Calculated properties

isolated Mo adatom at an Ti-alloyed close-packed step edge on Mo(110) (Ti in alternate edge sites) by r²SCAN+rVV10 (remark: this method missed its lab check on barriers; the adatom is metastable, as it's lower once it enters or rearranges the surface; the slab's magnetism may be an artefact; the added element's arrangement is assumed) → hop barrier for an adatom attached at the step's foot, moving along the step 0.731 eV